Computed values

- oxygen vacancy in amorphous Ga–Zn–O (Ga:Zn = 5:1), number of atoms: 174, sample index: 6: HSE06 (remark: a learned potential made the glass; not checked against measurements) Em (long-range, from the deepest site), q = +2 1.92 eV
- cleavage of hydrogen from surface-bound CH3CCH, with CH3CC and H both staying adsorbed, on NiSi2(111) terminated by silicon: harmonic transition-state theory on r2SCAN+rVV10//rev-vdW-DF2 (remark: the same calculation in rev-vdW-DF2 missed its lab check on barriers) base-10 logarithm of the forward reaction rate constant in s⁻¹ at 200 °C -1.2, base-10 logarithm of the forward reaction rate constant in s⁻¹ at 300 °C 1.4, base-10 logarithm of the forward reaction rate constant in s⁻¹ at 400 °C 3.3, log10 of the reverse rate coefficient in s⁻¹ per surface site at 300 °C, for unit coverages of the reacting species 6.7, base-10 logarithm of the reactive sticking coefficient at 300 °C -0.1
- V_Al on the Al–Lu-terminated L1_2 Al3Lu(100) surface, unreconstructed, termination with the lowest surface energy: RPBE (remark: the same calculation in r2SCAN missed its lab check on pure metals' adatoms) migration activation energy 2.34 eV, E_f + Em, stoichiometric, 300 °C 3.43 eV
- amorphous multicomponent oxide with In, Ga and Zn cations in a mole ratio of 1:4:1, O atom (bonded to 2 Ga and 1 Zn; 3.61 Å from the defect) at an O vacancy (charge 0; the missing O was bonded to 3 Ga; nearest metals Ga at 1.5 Å, Ga at 1.7 Å, Ga at 2.3 Å, Ga at 3.1 Å and Zn at 3.1 Å): r2SCAN (remark: not checked against measurements; a learned potential made the glass; with the core hole its sign may differ) ΔEB(O 1s, initial state) with respect to the pristine-film O average -0.76 eV, initial-state ΔBE(O 1s) vs. the same atom without the defect -0.13 eV